{"compound": "free-standing (001) slab of tetragonal (P42/nmc) HfO2 with 4 cation layers", "system": "indices referred to a 3.6 × 3.6 × 5.2 Å cell, in-plane lattice parameters optimized, as-cut areas used, clean surfaces", "method": "r2SCAN on r2SCAN+rVV10 geometries", "remark": "not checked against measurements; the film left that phase as it relaxed, and what it became depends on the search", "slab energy in excess of the bulk crystal divided by the total area of both surfaces [J/m2]": 0.931, "energy above the bulk monoclinic (P21/c) polymorph [meV per cation]": 516.6, "magnitude of the vacuum potential step across the slab [eV]": 0.00}
{"compound": "unsupported 8-cation-layer (101) slab cleaved from ferroelectric o-ZrO2 (Pca21)", "system": "polarized along c, with F⁻ adsorbates on the positive surface and fluorine substituted for oxygen on the negative, each at a coverage of 2 per 37 Å²", "method": "one-shot HSE06 on r2SCAN+rVV10 orbitals and geometries", "remark": "not checked against measurements; includes the effect of the field from its faces' net charge", "excess energy normalised to surface area, averaged over both sides, taking the crystal and free HF and H2O at 0 K as zero [J/m2]": 0.568, "E_form referenced to monoclinic P21/c bulk and free molecular HF and H2O at 0 K [meV per cation]": 226.6, "ΔE_rxn per surface charge pair for bare slab + HF → modified slab + H2O [eV]": -2.806}
{"compound": "unsupported 3-cation-layer (111) slab cleaved from ferroelectric o-Hf0.5Zr0.5O2 (Pca21)", "system": "polar along c, Hf and Zr ordered in alternate layers, after adsorption of 4 H2O on each face of the 45 Å² cell", "method": "r2SCAN on r2SCAN+rVV10 geometries", "remark": "not checked against measurements; includes the effect of the field from its faces' net charge", "slab energy in excess of the bulk crystal and free H2O at 0 K, divided by the total area of both surfaces [J/m2]": -0.277, "total energy referenced to the bulk monoclinic (P21/c) crystal and isolated H2O molecules at T = 0 K [meV per cation]": -76.1}